Within B3LYP-D4/C-PCM with no outer waters, [Hg(C2O4)2(H2O)2]2- (solvent: water) (distorted square pyramidal, singlet, ligand bound by 3 carboxyl O; ligand, in any protonation state: oxalate) is found to have a shortest Hg–O(carboxyl) bond length of 2.149 angstrom, a longest Hg–O coordination bond length to a carboxyl donor atom of 2.394 angstrom, a d_min(Hg–OH2) of 2.591 angstrom and a max. mercury–water bond length r(Hg–Ow) of 2.688 angstrom.
A Si dangling bond (backed by three Si, a model of the Pb1 centre) near the interface of SiO2 on Si(001) (model 2) (1.1 Å into the Si from interface 2, total charge 0, reaction: Si• + H2 → Si-H + H) was studied in HISS (remark: one path at one site in one model; the same calculation in HSE06 missed its lab check), where its ΔE of reaction, isolated reactants to isolated products equals 1.15 eV.
As on N's site next to interstitial Be in wurtzite GaN (space group P63mc) (charge +2, Cs symmetry, local vibrational mode: the highest of 7) was studied in DFT-r2SCAN (remark: may lie within the host's longitudinal optical band), where its vibrational frequency in the harmonic approximation equals 781 cm⁻¹.
An O atom (bonded to 1 P at 1.63 Å and 1 Si at 1.65 Å with an angle of 153°; bonded to the added P; at the Si/SiO2 interface at the channel's lower face) at a Si dangling bond (backed by two Si and one O) with P in place of the Si (charge 0; 0.4 Å into the Si from the Si/SiO2 interface at the channel's lower face) in a stack of HfO2/SiO2 on Si(001) was studied in DFT-HSE06 (remark: one small model of the interface), where its net charge on O from ground-state IAO population analysis equals -0.86 e.
Within DFT-r2SCAN, a vacancy of Zn next to a vacancy of Zn in ZnTe (space group F-43m) (in its lowest form at each charge) (remark: not checked against measurements) is found to have a lowest principal value of the force dipole tensor at defect charge q = -2, Fermi level at the top of the valence band (positive when it dilates the crystal) of -11.6 eV, a middle eigenvalue of the elastic dipole tensor, charge state -2, EF at the valence band maximum (positive for lattice expansion) of -4.1 eV and a largest principal elastic dipole component, q = -2, Fermi level referenced to and set at the VBM (positive sign for lattice dilation) of -3.4 eV.
Within r2SCAN+rVV10//rev-vdW-DF2, the decomposition of surface-bound H2O to surface-bound OH and H on Rh(111) with 3.0 coadsorbed CH2CHCH2 per nm² (surface cell area 1.01 nm²) (remark: not checked against measurements; the slab's lower magnetic state isn't used) is found to have a reaction energy with each species adsorbed separately of -0.31 eV.
Within LC-ωPBE-D3(BJ)/SMD//B3LYP-D4, the aqueous cleavage of the Hf-O bond of HfF3-OSi(OH)3 (a cluster model of a silicate of Hf) by acid hydrolysis with H3O⁺ (explicit solvation by 3 extra waters, 1 molar etchant, hydrolytic mechanism) (remark: this method missed its lab check; includes the metal's uptake of water; the metal may hold too few waters; forms with a further bridge, which can be much lower, were left out) is found to have a G(TS) − ΣG(isolated reactants) for Hf–O bond cleavage at 25 °C of -29.5 kJ mol⁻¹.
Within DFT-PBEsol, Ta at the coincidence interface of Ir(111) with bcc Ta(110) (one impurity atom per 0.77 nm², near-coincidence match of 6:5 surface cells, in-plane rotation 19.5°, misfit accommodated by straining the tantalum 0.8% and -1.3%) (remark: not checked against measurements; an idealized interface, with no sites tried inside the Ta) is found to have an energy change on moving the solute from a substitutional site in bulk Ir to the most stable segregation site of 0.06 eV.
gaseous BO(OH) (name: hydroxooxoboron) was studied in binary-encounter-Bethe (BEB) theory on G0W0 levels//ωB97X-D3(BJ) (remark: not checked against measurements), where its total electron impact ionisation cross-section at 15 eV equals 0.247 Å², its total electron impact ionisation cross-section at 20 eV equals 1.15 Å², its total electron impact ionisation cross-section at 30 eV equals 2.69 Å², its total electron impact ionisation cross-section at 50 eV equals 4.25 Å², its total electron impact ionisation cross-section at 70 eV equals 4.79 Å² and its total electron impact ionisation cross-section at 100 eV equals 4.93 Å².
Within r2SCAN+rVV10, one Ne atom in LaAlO3 (amorphous) (at one cell's bottleneck, in a ring of 2 Al, 2 La and 4 O atoms, centred 1.15 Å from the nearest atom of the undisturbed glass, closest contact Ne to O 2.33 Å) (remark: a learned potential made the glass; bonds of the glass change; the top is approximate, as no saddle converged) is found to have a site-to-site jump distance across the barrier of 4.3 angstrom, a maximum host-atom displacement between the endpoints of the migration step of 0.3 angstrom, an energy barrier for that single jump from its higher-energy side at coarser settings of 0.75 eV and a single-hop migration barrier from the deeper site (coarser settings) of 1.46 eV.
Within r2SCAN+rVV10, lone niobium adatom on suspended monolayer 1H-WSe2 with one W vacancy and its entire first Se coordination shell of six atoms also vacant (at its final position after adsorption) is found to have a q_Bader(Nb) of 1.25 e, a m_Hirshfeld(Nb) of 0.02 Bohr magnetons, a total magnetization of 1 Bohr magnetons, a nearest-neighbor Nb–Se distance of 2.66 angstrom and a nearest-neighbor Nb–W distance of 3.00 angstrom.
Within r2SCAN on r2SCAN+rVV10 geometries, intact adsorbed MoO2Cl2 on sphalerite-type ZnS(110) with one H2S for each top-layer Zn, one third of them dissociated into SH and H (adsorbed at an areal density of 0.82/nm²) (remark: the surface is metastable, as it has a lower form) is found to have a vacuum level (VL) shift due to the adsorbate, referenced to the adsorbate-free surface of 0.75 eV.
A surface Co atom (bonded to 9 Co, and to C of the adsorbate; 0.2 Å above the adsorbate-free surface's top heavy atom) beside intact adsorbed MgCp2 on clean Co(0001) surface (adsorbed at an areal density of 1.19/nm²) was studied in RPBE ΔSCF on r2SCAN+rVV10 geometries (remark: its lab check passed, but had no case like this; partly dissociated, with a bond stretched by over 18%; its calibration, in a metal, may not carry over; at best metastable, as a reacted form is lower; about the mean of a spin-split line), where its Co 2p3/2 BE (vs. EF, one-point calibration to experiment) equals 778.10 eV.
The recoil ejection of Al from the surface of bare α-Al2O3(0001) (kick 50° from the outward normal at a random open azimuth to the Al atom, which has 3 Al-O bonds to the surface and is outermost, 1.37 nm² cell at 0 K, one trajectory after a recoil of 24.06 eV) was studied in r2SCAN molecular dynamics, where its rise in potential energy 6.42 fs into the simulation equals 4.16 eV, its rise in potential energy 11.98 fs into the simulation equals 6.08 eV, its rise in potential energy 18.84 fs into the simulation equals 9.44 eV, its rise in potential energy 26.41 fs into the simulation equals 11.31 eV, its rise in potential energy 35.58 fs into the simulation equals 12.98 eV and its rise in potential energy 45.47 fs into the simulation equals 14.03 eV.
the decomposition of surface-bound MoOCl4 to surface-bound MoOCl3 and Cl on Mo(321) with 7.2 coadsorbed CH3 per nm² (surface cell area 1.11 nm²) was studied in RPBE//rev-vdW-DF2 (remark: the layer rearranges into a higher form than its reference, and a lower one may exist; the saddle has no imaginary mode on a rigid slab; the search may have missed a lower arrangement of the layer; the reactant is unbound in this method, so this means little), where its activation energy from the adsorbed reactant equals 0.33 eV.
The vacancy–O complex (V_N–O_N) in β-Si3N4 (at N sites with 3 Si neighbors (average 1.73 Å) and 3 Si neighbors (average 1.74 Å), spin moment 0 μB in the -2 charge state and 1 μB in the -3 charge state) was studied in DFT-r2SCAN, where its generalised configuration coordinate offset ΔQ between the -2 and -3 charge states equals 2.32 amu^½ Å and its largest shift in atomic position between the relaxed -2 and -3 charge states equals 0.26 angstrom.
the surface step SiH4* + Br* → SiH3* + HBr* on the Si-terminated NbSi2(10-12) surface carrying 6.5 preadsorbed Br per nm² (surface cell area 1.53 nm²) was studied in rev-vdW-DF2 (remark: not checked against measurements; the surface itself rearranges), where its reaction energy with each species adsorbed separately equals 0.42 eV.
A Zn atom (neighbours O at 1.89, 1.98, 2.01 and 2.18 Å; nearest metal Zn at 2.92 Å; 4.2 Å from the defect) at an O vacancy holding one H (charge 0; as H on metal; the missing O was bonded to 2 Ga and 1 Zn; nearest metals Ga at 1.8 Å, Ga at 1.8 Å, Zn at 2.2 Å, Ga at 3.0 Å and Zn at 3.1 Å) in amorphous Ga-Zn oxide (Ga:Zn = 2:1) was studied in HSE06 on r2SCAN geometries (remark: a learned potential made the glass; this form is never the stable one in HSE06), where its local s spin magnetization inside the PAW sphere equals 0.004 electrons, its spin-up minus spin-down p occupancy of the atom's PAW sphere equals 0.000 electrons and its on-site d spin population (PAW sphere) equals 0.003 electrons.
Within optB86b-vdW on r2SCAN geometries, vacancy-mediated migration of Cd in TiC (space group Fm-3m) (substitutional on the C site, paired with V_C) (remark: the same calculation in r2SCAN missed its lab check) is found to have an activation energy for diffusion with a frozen-in vacancy concentration of 3.02 eV.
The ligand transfer F* + Htfac → tfac* + HF (tfac = trifluoroacetylacetonate), which hands tfac to a top Hf atom (originally bonded to 5 F and 3 O) on m-HfO2(-111) fluorinated to 18.3 F per nm² (1.31 nm² surface cell) was studied in HSE06-D3(BJ)//r2SCAN+rVV10 (remark: r2SCAN+rVV10 missed its lab check on barriers; includes a rearrangement after desorption; the barrier may be largely the molecule's release from another site; the starting site has a lower form; the surface is metastable, as it has a lower form), where its largest cumulative energy rise from any state to a later one on the reaction and desorption pathway equals 1.61 eV.
MoO2Br2* + H* → MoO2Br* + HBr* on Mo/Si-terminated tetragonal MoSi2(110) was studied in optB88-vdW//rev-vdW-DF2 (remark: this method puts whole depositions too far uphill), where its reaction energy with each species adsorbed separately equals 1.36 eV.
Within HSE06-D3(BJ)//r2SCAN+rVV10, the reaction O-H* + O-InMe2* → (O)2InMe* + CH4 (later ligand exchange; following O-H* + InMe3 → O-InMe2* + CH4; the grafted In is bonded to one O and one OH of the surface) on Si(100)-(2×1), with one OH and one H on each dimer, and every OH on the same side of the row (1.18 nm² cell) (remark: not checked against measurements) is found to have an E(separated products) − E(initial state) of 0.08 eV, an E_adsorbed products − E_reactants, before desorption of -0.13 eV and an energy of desorption of the volatile reaction product of 0.21 eV.
Within DFT-HSE06, interstitial Ru in stibnite Sb2S3 (space group Pnma) (remark: a lower state may be missing; a charge may not be stable; this method missed its lab check) is found to have a most positive stable charge state of 6 e.
Within PBEsol on r2SCAN geometries, Ag migration by the vacancy mechanism in IrO2 (space group P42/mnm) (on Ir's site, paired with a vacancy of Ir, rich limits set by the pure elements or spontaneous vacancies, ignoring other compounds) (remark: the same calculation in r2SCAN missed its lab check; a structure wasn't relaxed in its final electronic state; diffusion in real samples may be far faster) is found to have a Q with thermal equilibrium vacancies (Ir-rich limit) of 7.49 eV and a Q with thermal equilibrium vacancies (O-rich limit) of 4.83 eV.